First-principles data

## TaC [Fm-3m], Ag migration by the vacancy mechanism, on C's site, paired with a vacancy of C
HSE06 on r²SCAN geometries results
remark: not checked against measurements; a hybrid on so coarse a k-mesh is unreliable in a metal; activation energies built on it missed their lab check
migration barrier in all three dimensions: 3.35 eV

## the gas-phase reaction ReO3Me → ReO2Me + O
ωB97M-V//PBE0-D3(BJ) results
remark: not checked against measurements; a ground state's spin is unsure
enthalpy of bond dissociation at 298 K: 615.5 kJ/mol
reaction free energy at 298 K and 1 bar: 569 kJ/mol
reaction free energy at 500 K and 1 bar: 538 kJ/mol
reaction free energy at 700 K and 1 bar: 506 kJ/mol